Computed values

FeTiWO6 in P42nm, tetragonal was studied in r2SCAN+U, where its EFG tensor eigenvalue V_zz for W equals -2.58 ×10²¹ V/m² and its η of the EFG at W equals 0.97.

YRh2PtB in P4/mmm, tetragonal was studied in DFT-r2SCAN, where its EFG tensor eigenvalue V_zz for Y equals 0.71 ×10²¹ V/m², its η of the EFG at Y equals 0.00, its EFG tensor eigenvalue V_zz for Rh equals 3.29 ×10²¹ V/m², its η of the EFG at Rh equals 0.26 and its EFG tensor eigenvalue V_zz for B equals 0.00 ×10²¹ V/m².

Nb2Rh3Ir3 in Pmmm, orthorhombic was studied in DFT-r2SCAN, where its EFG tensor eigenvalue V_zz for Nb equals 1.11 ×10²¹ V/m², its η of the EFG at Nb equals 0.98, its Nb quadrupolar coupling magnitude equals 8.57 MHz and its frequency of the uppermost Nb NQR line equals 1.31 MHz.

CsMo2O3(PO4)2 in P21/c, monoclinic was studied in r2SCAN+U, where its EFG tensor eigenvalue V_zz for Cs equals 2.96 ×10²¹ V/m², its η of the EFG at Cs equals 0.68, its Cs quadrupolar coupling magnitude equals 0.246 MHz and its frequency of the uppermost Cs NQR line equals 0.050 MHz.

HfZrW4 in F-43m, cubic was studied in DFT-r2SCAN, where its EFG tensor eigenvalue V_zz for Hf equals 0.00 ×10²¹ V/m², its EFG tensor eigenvalue V_zz for Zr equals 0.00 ×10²¹ V/m², its EFG tensor eigenvalue V_zz for W equals -12.1 ×10²¹ V/m² and its η of the EFG at W equals 0.00.

Ni5Cu in P4/mmm was studied in DFT-r2SCAN, where its EFG tensor eigenvalue V_zz for Cu equals -0.16 ×10²¹ V/m², its η of the EFG at Cu equals 0.00, its Cu quadrupolar coupling magnitude equals 0.846 MHz and its frequency of the uppermost Cu NQR line equals 0.423 MHz.

Within r2SCAN+U+rVV10, KCoMoCl6 in C2, monoclinic is found to have an EFG tensor eigenvalue V_zz for K of -1.26 ×10²¹ V/m², a η of the EFG at K of 0.01, a K quadrupolar coupling magnitude of 1.84 MHz, a frequency of the uppermost K NQR line of 0.922 MHz, an EFG tensor eigenvalue V_zz for Co of 8.30 ×10²¹ V/m² and a η of the EFG at Co of 0.07.

Within DFT-r2SCAN, KInP2O7 in P21/c, monoclinic is found to have an EFG tensor eigenvalue V_zz for K of -1.36 ×10²¹ V/m², a η of the EFG at K of 0.57, a K quadrupolar coupling magnitude of 1.98 MHz, a frequency of the uppermost K NQR line of 1.04 MHz, an EFG tensor eigenvalue V_zz for In of -3.04 ×10²¹ V/m² and a η of the EFG at In of 0.31.

Within r2SCAN+U+rVV10, VF4 in C2/m, monoclinic is found to have an EFG tensor eigenvalue V_zz for V of -4.41 ×10²¹ V/m², a η of the EFG at V of 0.72, a V quadrupolar coupling magnitude of 5.54 MHz and a frequency of the uppermost V NQR line of 1.12 MHz.

Within r2SCAN+rVV10, ScTa2S6 in C2/m, monoclinic is found to have an EFG tensor eigenvalue V_zz for Sc of -1.26 ×10²¹ V/m², a η of the EFG at Sc of 0.41, a Sc quadrupolar coupling magnitude of 6.72 MHz, a frequency of the uppermost Sc NQR line of 1.42 MHz, an EFG tensor eigenvalue V_zz for Ta of -11.9 ×10²¹ V/m² and a η of the EFG at Ta of 0.35.

Within DFT-r2SCAN, LaMg2GaSn in I4mm, tetragonal is found to have an EFG tensor eigenvalue V_zz for La of 5.27 ×10²¹ V/m², a η of the EFG at La of 0.00, a La quadrupolar coupling magnitude of 26.2 MHz, a frequency of the uppermost La NQR line of 5.62 MHz, an EFG tensor eigenvalue V_zz for Mg of 0.53 ×10²¹ V/m² and a η of the EFG at Mg of 0.87.

Within r2SCAN+rVV10, LaIrI in P-3m1, trigonal is found to have an EFG tensor eigenvalue V_zz for La of -6.80 ×10²¹ V/m², a η of the EFG at La of 0.00, a La quadrupolar coupling magnitude of 33.9 MHz, a frequency of the uppermost La NQR line of 7.26 MHz, an EFG tensor eigenvalue V_zz for I of 2.99 ×10²¹ V/m² and a η of the EFG at I of 0.00.